[r2SCAN+rVV10] OH-terminated α-cristobalite SiO2(101) bearing 4.9 single Si–OH groups per square nanometer, Ge atom (in C6H18Cl2GeSbSi2; bonded to 2 Cl and Sb, and to O of the surface) of the adsorbed product of the step O-GeCl3* + Sb(SiMe3)3 → O-GeCl2(Sb(SiMe3)2)* + SiMe3Cl (earlier: GeCl4 binds at O-H and loses Cl as HCl), surface coverage 0.61 nm⁻² (remark: the product may have lower forms): length of the shortest germanium–chlorine bond = 2.18 Å, largest bond length d(Ge–Cl) = 2.20 Å, germanium–antimony bond length = 2.59 Å, Ge(adsorbate)-O(surface) bond distance = 1.78 Å, z − z(top heavy atom of the adsorbate-free surface) = 1.3 Å